Simulation summary

one ruthenium atom incorporated on the tantalum sublattice of TaSi2 at 4.2 Å below the silicon-terminated (10-12) face | rev-vdW-DF2 | height h of Ru above the top atoms of the bare surface -4.19 Å | Δr(Ru) relative to the lattice site 0.06 Å | closest ruthenium–silicon contact distance 2.55 Å | net charge on ruthenium (Bader partitioning) -0.57 e | maximal displacement magnitude among host atoms 0.08 Å